DFT results

Task: estimate the r2SCAN+rVV10 shifted to the HSE06 gap result for InSI (space group No. 59).
Answer: theoretical onset above band gap 0.69 eV, onset of direct absorption at 10 per μm 3.24 eV, direct absorption at 589 nm 0.00 per μm and efficiency of an ideal solar cell 0.5 μm thick by direct absorption 4.8 %

Q: What does r2SCAN+rVV10 shifted to the HSE06 gap give for SrAg2SeS (space group I4cm)?
A: The theoretical onset above band gap is 0.08 eV, the onset of direct absorption at 10 per μm is 3.16 eV, the direct absorption at 589 nm is 2.4 per μm and the efficiency of an ideal solar cell 0.5 μm thick by direct absorption is 23.4 %.

Q: What does r2SCAN shifted to the HSE06 gap with spin–orbit coupling give for PtHBr (space group No. 40)?
A: The theoretical onset above band gap is 0.27 eV, the onset of direct absorption at 10 per μm is 2.68 eV, the direct absorption at 589 nm is 0.00 per μm and the efficiency of an ideal solar cell 0.5 μm thick by direct absorption is 11.1 %.

Q: What does r2SCAN+rVV10 shifted to the HSE06 gap give for SbPS (space group P1)?
A: The theoretical onset above band gap is 0.30 eV, the onset of direct absorption at 10 per μm is 2.21 eV, the direct absorption at 589 nm is 4.7 per μm and the efficiency of an ideal solar cell 0.5 μm thick by direct absorption is 20.0 %.

Q: What does r2SCAN+U shifted to the HSE06 gap give for ZrGeMoO6 (space group No. 102)?
A: The theoretical onset above band gap is 0.10 eV, the onset of direct absorption at 10 per μm is 3.63 eV, the direct absorption at 589 nm is 1.4 per μm and the efficiency of an ideal solar cell 0.5 μm thick by direct absorption is 14.4 %.

Q: What does r2SCAN shifted to the HSE06 gap give for NaEuAsS4 (space group No. 40)?
A: The theoretical onset above band gap is 0.10 eV, the onset of direct absorption at 10 per μm is 1.60 eV, the direct absorption at 589 nm is 24 per μm and the efficiency of an ideal solar cell 0.5 μm thick by direct absorption is 24.2 %.

Task: estimate the r2SCAN shifted to the HSE06 gap result for SrPuO5 (space group No. 15).
Answer: theoretical onset above band gap 0.15 eV, onset of direct absorption at 10 per μm 2.52 eV, direct absorption at 589 nm 0.00 per μm and efficiency of an ideal solar cell 0.5 μm thick by direct absorption 12.2 %

Task: estimate the r2SCAN shifted to the HSE06 gap result for Zn2Pd3O8 (space group No. 12).
Answer: theoretical onset above band gap 0.18 eV, onset of direct absorption at 10 per μm 2.98 eV, direct absorption at 589 nm 0.00 per μm and efficiency of an ideal solar cell 0.5 μm thick by direct absorption 8.2 %